With HSE06, we obtain for TiNbMoSi (space group P4mm) a Debye temperature from elastic constants of 477.6 K.
With GFN1-xTB (tight binding), we obtain for Ga6ScAlO12 (space group R-3) a Debye temperature from elastic constants of 353.9 K.
With optB88-vdW, we obtain for HfTeH2 (space group R3m) a Debye temperature from elastic constants of 351.1 K.
With PBEsol, we obtain for In5P4Sb (space group Imm2) a Debye temperature from elastic constants of 266.2 K.
Calculations on Y2CS (space group P63/mmc) with HSE06 yield a Debye temperature from elastic constants of 496.8 K.
Calculations on ScNaTe2 (space group P-3m1) with PBEsol yield a Debye temperature from elastic constants of 228.8 K.
Calculations on molybdenum diboride (space group Pmmn) with HSE06 yield a Debye temperature from elastic constants of 917.6 K. As measured, MoB2 (phase not stated) has a Debye temperature of 534 K (calorimetric, low-temperature heat capacity).
Calculations on MgZnHg2S4 (space group I-42m) with HISS yield a Debye temperature from elastic constants of 238.8 K.